Computed values

With r2SCAN+D3(BJ), we obtain for a sheet of Sb2S3 [P21/m] (2 layers) a mh* (harmonic average over directions) of 0.262 m₀. Calculations on tin dioxide [P-3m1] with DFT-LDA (remark: doubtful) yield a mh* (harmonic average over directions) of 2.990 m₀. Calculations on ThKRb3Se4 [P1] with GGA-PBEsol (remark: doubtful) yield a mh* (harmonic average over directions) of 1.306 m₀. Calculations on InSc2Y3N6 [Cmmm] with r²SCAN yield a mh* (harmonic average over directions) of 0.365 m₀.